Computed values

a normal near-interface Al-O bond in the o-HfO2(100) on a-Al2O3 system (1.1 Å into the amorphous Al2O3 from interface 1, total charge 0, reaction: Al-O + H2 → Al-H + H-O) was studied in HSE06 hybrid DFT (remark: one path at one site in one model; an end point may not be fully relaxed; may include a change elsewhere in the stack; not checked against measurements), where its forward activation energy equals 0.62 eV, its energy of the transition state relative to the final state equals 0.50 eV and its ΔE_rxn equals 0.12 eV. The band of the O-H stretch of hydrogen-bonded OH bonded to Si (mixed with the O-H stretch of hydrogen-bonded OH bonded to Ge; the lower in wavenumber of 2 such; one mode per cell) at the reacting site before the step Ge-O-H* + Hf(NMe2)4 → Ge-O-Hf(NMe2)3* + HNMe2 (earlier: GeCl4 binds at O-H and loses Cl as HCl, then H2O replaces the grafted group's Cl with OH, releasing HCl (three times)) on hydroxylated α-cristobalite SiO2(101) (single silanols, 4.9 OH/nm²) (A_cell = 1.6 nm²) was studied in rev-vdW-DF2, where its mean internuclear distance r of the bonds taking part in the stretch equals 0.993 Å. Within harmonic transition-state theory on rev-vdW-DF2, the reaction Ti(CH2)* → Ti* + CH2* on Si/Ti-terminated Ti5Si3(0001) (remark: this method missed its lab check on barriers; the program warned about an electronic state; the saddle has no imaginary mode on a rigid slab) is found to have a log10 of the forward rate coefficient in s⁻¹ at 200 °C of 12.2, a log10 of the forward rate coefficient in s⁻¹ at 300 °C of 12.3, a log10 of the forward rate coefficient in s⁻¹ at 400 °C of 12.4 and a log10 of the reverse rate coefficient in s⁻¹ per surface site at 300 °C, for unit coverages of the reacting species of 9.6. Within binary-encounter-Bethe (BEB) theory on G0W0 levels//ωB97X-D3(BJ), gaseous BEt2 (name: diethylboron) (remark: not checked against measurements) is found to have a kiz (Maxwellian, Te = 2 eV) of 5.7e-16 m³/s, a kiz (Maxwellian, Te = 3 eV) of 3.6e-15 m³/s, a kiz (Maxwellian, Te = 5 eV) of 2.1e-14 m³/s and a kiz (Maxwellian, Te = 10 eV) of 1e-13 m³/s. An O atom (bonded to 2 In and 2 Ga; 3.30 Å from the defect) at interstitial H (charge +1; as a hydroxyl; nearest metals Ga at 2.5 Å, In at 2.6 Å, In at 2.9 Å, In at 3.0 Å and In at 3.1 Å) in amorphous In-Ga oxide (In:Ga = 3:1) was studied in r2SCAN meta-GGA (remark: such values missed their lab check; a learned potential made the glass), where its ¹⁷O C_Q equals -3.65 MHz and its EFG asymmetry parameter η equals 0.49. Al–As bond cleavage in Al(OH)2(H2O)-AsH2 (a cluster model of AlAs) by H3PO4 in aqueous solution (1 M etchant, 3 more waters treated explicitly, bond from the metal to the incoming group forms first) was studied in ωB97M-V/SMD//B3LYP-D4 (remark: this method missed its lab check; the change with temperature is unreliable; the metal has fewer neighbors than in many solids, so may react far more easily than its film; the metal may hold too few waters; ωB97M-V's barriers on metals are below measured ones), where its effective activation Gibbs energy at 80 °C (maximum rise above the lowest preceding minimum, reactants included) equals 57.6 kJ mol⁻¹, its log10 of the reaction rate per bond in 1/s from the Eyring equation at 80 °C with 1 M etchant equals 4.3, its effective activation Gibbs energy at 160 °C (maximum rise above the lowest preceding minimum, reactants included) equals 60.0 kJ mol⁻¹ and its log10 of the reaction rate per bond in 1/s from the Eyring equation at 160 °C with 1 M etchant equals 5.7. V_O + H near the interface of a-HfO2 on a-SiO2 (5.5 Å into the a-HfO2 from interface 1) was studied in HSE06 hybrid DFT (remark: one site in one model; a lower structure may be missing; the passivant doesn't stay bonded at the defect; not checked against measurements), where its passivation reaction energy referenced to H2 molecules, with the Fermi level at mid-gap of amorphous HfO2 (negative = exothermic) equals -0.80 eV. An O atom (bonded to 2 Ga and 2 Zn; 3.63 Å from the defect) at interstitial H (charge +1; as a hydroxyl; nearest metals Ga at 2.4 Å, Ga at 2.6 Å, Ga at 2.8 Å, In at 3.1 Å and Zn at 3.1 Å) in a-In–Ga–Zn–O with cation ratio In:Ga:Zn = 2:1:1 was studied in LAK on r²SCAN geometries (remark: such values missed their lab check; a learned potential made the glass), where its ¹⁷O C_Q equals -3.04 MHz.